DFT results

## pyridine molecules on clean TaC(100), coverage 0.78 per nm², intact
rev-vdW-DF2 results
minimum N-Ta distance between adsorbate N and surface Ta: 2.34 Å